| crystal | symmetry | theory | bulk modulus [GPa] |
|---|---|---|---|
| Nb<sub>3</sub>Ru<sub>2</sub>CuSn<sub>3</sub> | #9 | DFT-r2SCAN | 155 |